Simulation summary

TiNiPt2Al2 (Amm2, no. 38); PET-OMat-S (machine-learned potential); K0: 167 GPa
Th2SnPbS6 (Pm, no. 6), (1+1) SL; MACE-MPA-0+D3(BJ) (machine-learned potential); K0: 62 GPa
AgAuIn4 (P4/nbm, no. 125), (1+1) SL; PET-MAD-S 1.6 (machine-learned potential); K0: 55 GPa
Sr2FeCuO4 (C2/m, no. 12), (2+2) SL; MACE-MPA-0 (machine-learned potential) (remark: not the ground state; doubtful: it relaxed to a cell whose proportions differ from the given one's by over 8%); K0: 85 GPa
Ti2SiGe (Pmc21, no. 26), (1+1) SL; MACE-MPA-0 (machine-learned potential); K0: 144 GPa
FePd5 (Cmmm); PET-OMat-S (machine-learned potential); K0: 141 GPa
LaDyCo4B2C2 (Amm2, no. 38), (1+1) SL; SevenNet-l3i5 (machine-learned potential) (remark: not the ground state); K0: 158 GPa
Co2Zn2SnGe (Cm), 2 + 2 superlattice; MACE-MPA-0 (machine-learned potential); K0: 100 GPa